First-principles data

Task: estimate the GGA-PBEsol result for Ba2Pt2Pd2As3 in I-4m2 (on the lattice of Ba2Pt2Pd2P3).
Answer: shear modulus (Hill average) 43.31 GPa, Young's modulus (Hill average) 118.6 GPa, elastic constant C11 200.6 GPa, elastic constant C12 116.4 GPa, elastic constant C13 125.6 GPa and elastic constant C33 233.2 GPa

Q: What does r²SCAN give for L12 PtCo3?
A: The lowest optical phonon at the zone centre (negative if imaginary) is 127.3 cm⁻¹.

Task: estimate the SOGGA11 result for V2Ru in #164.
Answer: volume 14 Å³/atom

Task: estimate the MS1 result for V2Se3 in #163 (cell parameters taken from Cr2Se3).
Answer: net magnetic moment 0.8 μB/atom

Task: estimate the GGA-PBEsol result for Cr2ZrTiN4 in #12 (parallel spins).
Answer: density of states within about 0.4 eV of the Fermi level 0.327 states/eV per atom, spin polarisation near the Fermi level -28.50 % and largest spin moment on one atom 2.181 μB

Task: estimate the SCAN+rVV10 result for Ti8CoPd3 in #123 (remark: doubtful: it includes the strain energy of another functional's geometry).
Answer: formation energy -0.5 eV/atom

Task: estimate the LDA (VWN) result for SrPd2SnP in #107.
Answer: density of states within about 0.2 eV of the Fermi level 0.466 states/eV per atom

Q: What does r²SCAN give for C6H7ClO3 in #1?
A: The theoretical band gap is 5.5 eV.

Q: What does PET-OMat-S (machine-learned potential) give for ScIn2Al2N5 in R3m (R3m order with 20% unlike pairs)?
A: The volume is 14 Å³/atom.

Task: estimate the MACE-MPA-0 (machine-learned potential) result for Sr2ZnBN3 in #123.
Answer: lowest optical phonon at the zone centre (negative if imaginary) -295.2 cm⁻¹

Q: What does HSE give for MnAgIn2Te4 in #121 ((001) biaxial strain, ε = +1.5%)?
A: The net magnetic moment is 0.5 μB/atom.

Q: What does revTPSS give for Ta2Ti3Si4 in #14 (remark: doubtful: it includes the strain energy of another functional's geometry)?
A: The formation energy is -0.8 eV/atom.